Crystal & Symmetry & System & experiment & Method & Remark & Conduction-band effective mass [mₑ] \\
\hline
N & P-1 & +1.5% uniaxial strain along [010] & - & r2SCAN+D3(BJ) & - & 1.31 \\
Cs1 H4 Ni1 Rb1 & I-4m2 & keeping the CsRbPdH$_{4}$ lattice & - & DFT (PBEsol) & - & 0.71 \\
carbon tetrafluoride phase II & - & at 1 gigapascals & - & rVV10 & - & 0.66 \\
Al1 La3 O9 Y2 & P3m1 & - & - & BEEF-vdW & - & 0.92 \\
chalcopyrite copper gallium sulfide & - & under uniaxial strain of -1% in the [110] direction & unstrained CuGaS2 (I-42d): electron mass 0.13 m_e (phase-shift-difference) & DFT (PBEsol) & - & 0.12 \\
Mg$_{2}$SnO$_{4}$ (magnesium orthostannate) & C2/m & - & - & HSE06 hybrid DFT & - & 0.32 \\
Ca1 O9 Sn3 Sr2 & Pm & - & - & DFT-LDA & - & 0.40 \\
Ac2 H4 Se1 & R-3m & - & - & mBJ & - & 0.64 \\
Al4 As4 B1 Sb1 & I-4m2 & - & - & r2SCAN meta-GGA & - & 0.21 \\
ordered Rb$_{0.5}$Na$_{0.5}$PbSb$_{0.25}$As$_{0.75}$ & Cm & -1% isotropic strain within the (001) plane & - & DFT (PBEsol) & doubtful: the gap is so narrow that the bands may be inverted & 0.23 \\
ordered In$_{0.6}$Al$_{0.4}$P$_{0.6}$Sb$_{0.4}$ & Imm2 & under uniaxial strain of +0.5% in the [100] direction & - & DFT (PBEsol) & - & 0.07 \\
In1 Si1 Te3 & - & two-dimensional crystal, +3% in-plane biaxial strain & - & DFT-LDA & doubtful & 0.30 \\
Al1 As2 In2 P1 & Pm & under uniaxial strain of +1% in the [001] direction & - & r2SCAN meta-GGA & - & 0.07 \\
Cl1 Na1 O2 & C2/c & - & - & AM05 & - & 1.17 \\
anatase TiO2 & I41/amd & +1.5% shear strain between [001] and [110] & unstrained TiO2 (anatase, I41/amd): electron mass 1 m_e (smallest effective mass, slightly oxygen-deficient) & GFN1-xTB (tight binding) & doubtful & 1.07 \\
InGa6As7 & R3m & - & - & r2SCAN meta-GGA & - & 0.04 \\
As1 Ge1 Se1 & Pnna & +2.25% isotropic strain within the (001) plane & - & rev-vdW-DF2 & - & 0.28 \\
PbSb2O6 & P-31m & +1.5% uniaxial strain along [1-100] & - & r2SCAN meta-GGA & - & 0.42 \\
SnS$_{2}$ (tin disulfide) & Fd-3m & at 3 gigapascals & - & DFT-LDA & - & 0.38 \\
Au1 I5 Na4 & R-3m & - & - & mBJ & - & 0.98 \\
Al$_{2}$Te$_{3}$ (aluminum telluride) & I4$_{1}$md & - & - & TASK & - & 0.44 \\
ordered Ga$_{0.2}$Al$_{0.8}$P & I-4m2 & - & - & DFT (PBEsol) & doubtful & 0.33 \\
Ag2 Ca1 Se4 Sn1 & I-42m & - & - & DFT (PBEsol) & - & 0.11 \\
Cs1 Sc1 Te2 & Ama2 & - & - & TPSS & doubtful & 2.08 \\